Simulation summary

When substitutional Bi on the In site (BiIn) in InSb (using elemental reference phases for the atomic chemical potentials) is calculated with hybrid DFT (HSE06) (remark: an unsure finite-size correction; a lower state may be missing; not checked against measurements), the defect formation enthalpy with the Fermi energy at midgap is 1.37 eV, the defect charge state q (EF at midgap) is 1 e and the formation energy in the +1 charge state with the Fermi level at the valence band maximum is 1.19 eV.
We ran hybrid DFT (HSE06) on substitutional Se on the O site (SeO) in tetragonal perovskite BaO₃Ti (1b site, 2 Ti neighbours, mean distance 2.05 Å, μi = μi(elemental phase)) (remark: the perfect host is probably unstable at 0 K; not checked against measurements) and found that its defect formation enthalpy with the Fermi energy at midgap is 5.36 eV, its defect charge state q (EF at midgap) is 0.00 e, its formation energy in the +4 charge state with the Fermi level at the valence band maximum is -0.14 eV, its formation energy in the +2 charge state with the Fermi level at the valence band maximum is 2.36 eV and its formation energy in the 0 charge state with the Fermi level at the valence band maximum is 5.36 eV.
When substitutional C on the Al site (CAl) in AlAs₈Ga₇ (No. 216) (ordered alloy, elemental reference states for all atomic chemical potentials) is calculated with r²SCAN with HSE06 band edges (remark: not checked against measurements), the defect formation enthalpy with the Fermi energy at midgap is 5.26 eV and the defect charge state q (EF at midgap) is 1 e.
When Ir on Sb's site in rhombohedral Sb2Te3 (R-3m) (with the pure elements as reservoirs) is calculated with hybrid DFT (HSE06) (remark: an unsure finite-size correction; a hybrid suits this metal reservoir poorly; not checked against measurements), the defect formation enthalpy with the Fermi energy at midgap is -0.28 eV, the defect charge state q (EF at midgap) is 0.00 e and the formation energy in the 0 charge state with the Fermi level at the valence band maximum is -0.28 eV.